First-principles data

We ran DFT-r2SCAN on Pb incorporated on the Ge sublattice (Pb(Ge)) in Cu6YGe2 (P4/mmm) (1 in 8) and found that its substitutional energy is 1.63 eV.
When Li incorporated on the Ag sublattice (Li(Ag)) (site 4 of 4) in Al3Ag5Sr2 (C222) (1 in 15) is calculated with mBEEF (remark: doubtful: it includes the strain energy of another functional's geometry), the substitutional energy is 0.05 eV.
When Pb substituting for Si in Hf2Si (I4/mcm) (1 in 8) is calculated with r²SCAN+SOC (remark: doubtful: it includes the strain energy of another functional's geometry), the substitutional energy is 2.58 eV.
When B incorporated on the N sublattice (B(N)) in InZnTi4N2 (P-6m2) (1 in 8) is calculated with r²SCAN+D3(BJ)-ATM, the substitutional energy is 2.84 eV.